DFT results

With PBEsol ΔSCF on r2SCAN+rVV10 geometries, we obtain for a surface Mo atom (bonded to 10 Mo, and to Cl and B of the adsorbate; 0.1 Å above the adsorbate-free surface's top heavy atom; one of 3 alike) beside intact adsorbed BCl3 on pristine Mo(110) (0.89 nm⁻² coverage) (remark: its lab check passed, but had no case like this; at best metastable, as a reacted form is lower) a core-level Mo 3d5/2 binding energy (from the Fermi level, calibrated to one measured line) of 227.85 eV and a core-level Mo 3d5/2 binding-energy shift (relative to the substrate's own line) of -0.04 eV.